First-principles data

methyl-terminated amorphous SiO2 with residual OH (2.8 Si-CH3 and 1.4 OH per nm²), a model of SiOCH, reaction C-H* + RuO4 → C-(RuO4·H)* at a full inhibitor layer of pivalic acid (bound by tBuCOOH + OH* → C5H9O2* + H2O; 0.7 per nm²), 1.45 nm² supercell, gas pressure 10 Pa
functional: transition-state theory on HSE06-D3(BJ)//r2SCAN+rVV10
remark: not checked against measurements; one patch of a glass that a learned potential made; the slab may have a lower form; with estimated vibrations
log10(r_net / s⁻¹) per site at 150 °C, competing reactions neglected: -8.6
log10(r_net / s⁻¹) per site at 250 °C, competing reactions neglected: -6.9
log10(r_net / s⁻¹) per site at 350 °C, competing reactions neglected: -5.7

β-Si3N4(0001) surface with OH and NH densities of 6.0 and 6.0 nm⁻², respectively, reaction O-[C3H9Si]* + MoO2Cl2 → O-MoOCl2(O[C3H9Si])* at a full inhibitor layer of (dimethylamino)trimethylsilane (bound by SiMe3(NMe2) + H* → SiC3H9* + C2H7N; 2.0 per nm²), 1.50 nm² supercell, gas pressure 10 Pa
functional: transition-state theory on HSE06-D3(BJ)//r2SCAN+rVV10
remark: not checked against measurements; the slab has a lower form; with estimated vibrations
log10(r_net / s⁻¹) per site at 250 °C, competing reactions neglected: -22.0
log10(r_net / s⁻¹) per site at 400 °C, competing reactions neglected: -17.2
log10(r_net / s⁻¹) per site at 550 °C, competing reactions neglected: -14.1

clean ruthenium (0001) surface, reaction Hf(NO3)4 → HfN4O12* (with its ring open) at a full inhibitor layer of acetic acid (bound by AcOH → C2H3O2* + ½ H2; 7.6 per nm²), less one molecule per cell,, 1.57 nm² supercell, gas pressure 10 Pa
functional: transition-state theory on r2SCAN+rVV10
remark: not checked against measurements; from a constrained structure, not a true saddle; the adsorbed precursor is ionized, so this holds only at about one per cell; the top may be a constrained point on the way into the layer; with estimated vibrations
log10(r_net / s⁻¹) per site at 150 °C, competing reactions neglected: 3.2
log10(r_net / s⁻¹) per site at 250 °C, competing reactions neglected: 2.3
log10(r_net / s⁻¹) per site at 350 °C, competing reactions neglected: 1.7

amorphous Al2O3 with 7.2 OH/nm², reaction [C3H4F3S]* + MoO2Cl2 → Cl* + [C3H4F3S]MoO2Cl at a full inhibitor layer of CF3C2H4SH (bound by CF3C2H4SH + OH* → C3H4SF3* + H2O; 2.7 per nm²), 1.11 nm² supercell, gas pressure 10 Pa
functional: transition-state theory on HSE06-D3(BJ)//r2SCAN+rVV10
remark: not checked against measurements; no saddle was found; one patch of a glass that a learned potential made; the products lie above the transition state; the slab has a lower form; with estimated vibrations
log10(r_net / s⁻¹) per site at 250 °C, competing reactions neglected: 4.2
log10(r_net / s⁻¹) per site at 400 °C, competing reactions neglected: 4.2
log10(r_net / s⁻¹) per site at 550 °C, competing reactions neglected: 4.1

clean tungsten (110) surface, reaction [C5H7O2]* + Mo(NtBu)2(NMe2)2 → NMe2* + [C5H7O2]Mo(NtBu)2(NMe2)* (Mo(NtBu)2(NMe2)2 = bis(tert-butylimido)bis(dimethylamido)molybdenum) at a full inhibitor layer of acetylacetone (enol) (bound by Hacac → C5H7O2* + ½ H2; 2.7 per nm²), less one molecule per cell,, 1.48 nm² supercell, gas pressure 10 Pa
functional: transition-state theory on r2SCAN+rVV10
remark: not checked against measurements; from a constrained structure, not a true saddle; with estimated vibrations
log10(r_net / s⁻¹) per site at 150 °C, competing reactions neglected: -22.7
log10(r_net / s⁻¹) per site at 250 °C, competing reactions neglected: -19.6
log10(r_net / s⁻¹) per site at 350 °C, competing reactions neglected: -17.5

hydroxylated monoclinic HfO2(-111), with 2.3 terminal OH and 2.3 bridging OH per nm², reaction O-H* + Hf(NMe2)4 → O-Hf(NMe2)3* + HNMe2 (Hf(NMe2)4 = tetrakis(dimethylamido)hafnium), 1.31 nm² cell, gas at 10 Pa
functional: transition-state theory on rev-vdW-DF2//r2SCAN+rVV10
remark: this method missed its lab check on sticking probabilities
log10(r_net / s⁻¹) per site at 150 °C, competing reactions neglected: 4.1
log10(r_net / s⁻¹) per site at 250 °C, competing reactions neglected: 4.1
log10(r_net / s⁻¹) per site at 350 °C, competing reactions neglected: 4.0
log10(r_net / s⁻¹) per site at 450 °C, competing reactions neglected: 4.0